r²SCAN predicts that Al on Ge's site next to N on Ge's site in diamond-cubic Ge (Fd-3m) (at the measured lattice, charge 0, C3v symmetry) has a N–Al bond length at the defect (64-site supercell, single k-point) of 2.011 angstrom and a net μ_spin of 0 μB.